First-principles data

Hg₂Pd₆Sb(010) surface (Cmmm, #65) / r2SCAN / work function 4.73 eV
AlB2-type YB₂(112̄0) surface / r2SCAN+rVV10 / work function 3.06 eV
W₂Cs₃Si₂N₈(112) surface (P4̄m2, #115) / r2SCAN / work function 3.79 eV
TaSc₄N₅(105) surface (Immm, #71) / r2SCAN+rVV10 / work function 2.39 eV
RuPtTe₄(010) surface (P2₁/c, #14) / r2SCAN+rVV10 / work function 4.59 eV
InSb-IV(100) surface (Cmcm, #63) / RPBE / work function 4.18 eV [observed: InSb (F-43m): work function = 4.77 eV (300 K, photoelectric emission)]
PtTe(0001) surface (R3̄m, #166) / r2SCAN+D4 / work function 4.72 eV
MoTa₃CsSi₈N₁₆(010) surface (Pmm2, #25) / r2SCAN / work function 0.88 eV